Calculated properties

With r2SCAN+U, harmonic, we obtain for LiScGeO4 (Pnma) (element: Li) a r2SCAN+U rms vibrational amplitude of Li per Cartesian direction at 298 K of 0.171 Å.